Computed values

elementary step CCO* + * → CO* + C* on Ru(10-15); harmonic transition-state theory on RPBE//rev-vdW-DF2; base-10 logarithm of the forward reaction rate constant in s⁻¹ at 200 °C: 9.6; base-10 logarithm of the forward reaction rate constant in s⁻¹ at 300 °C: 10.4; base-10 logarithm of the forward reaction rate constant in s⁻¹ at 400 °C: 10.9; log10 of the backward rate constant in site⁻¹ s⁻¹ at 300 °C and unit coverages: 7.1
bare Pnma-NiSi(010) (shortest cell edge along b), Cl atom (bonded to Si of the surface) of reacted SiMeCl3 (split into CH3Cl2Si (on Ni and Si) and Cl (on Si)), coverage 0.89 per nm²; RPBE ΔSCF on r2SCAN+rVV10 geometries (remark: not checked against measurements; the thin slab distorts; the surface is metastable, as it has a lower form; other products may be lower); core-level Cl 2p3/2 binding-energy shift (relative to Cl bonded to Si in gaseous SiMeCl3, after adding the adsorbate-free surface's work function): -2.92 eV
CoSi (P213), free-standing 0.55 nm diameter [110] nanowire, 14 atoms per repeat, as Co7Si7; PBEsol on rescaled r2SCAN geometries (remark: this method missed its lab check on elements' work functions; partly reconstructed from the ideal cut); work function: 4.62 eV
dried a-SiO2 with strained, exposed Si sites and 1.4 free OH/nm², Ge2H6 adsorbed, 1.45 nm² cell, gas at 10 Pa; transition-state theory on rev-vdW-DF2//r2SCAN+rVV10 (remark: not checked against measurements; one patch of a glass that a learned potential made; the slab has a lower form); log10 of the equilibrium fractional coverage by the intact molecule at 250 °C, ignoring reactions: -8.2